Calculated properties

HSE run on SiO₂ on fully strained Si₀.₇₅Ge₀.₂₅(110) (a∥ = a_Si), Si dangling bond (backed by three Si, a centre of the Pb family) near the interface, 0.9 Å into the Si0.75Ge0.25 from interface 1, total charge 0, reaction: Si-H + H′2 → Si-H′ + HH′ (remark: one path at one site in one model; this method missed its lab check) finished: E_rel of the initial state (ref. charge-neutral passivated site alone and free H₂) = 0.11 eV, energy of the activated complex (ref. charge-neutral passivated site alone and free H₂) = 2.74 eV, final-state energy minus the summed energies of the separate neutral passivated site and gas-phase H₂ molecule = 0.12 eV
HISS run on dangling bond of As3≡Ga• type near the In₀.₅Ga₀.₅As(110)/Al₂O₃ interface, 1.2 Å into the In0.5Ga0.5As from interface 1, the upper (110) face of In0.5Ga0.5As against Al2O3, total charge 0, reaction: Ga-H + H′2 → Ga-H′ + HH′ (remark: one path at one site in one model; not checked against measurements) finished: E_rel of the initial state (ref. charge-neutral passivated site alone and free H₂) = 0.59 eV, energy of the activated complex (ref. charge-neutral passivated site alone and free H₂) = 1.39 eV, final-state energy minus the summed energies of the separate neutral passivated site and gas-phase H₂ molecule = 0.17 eV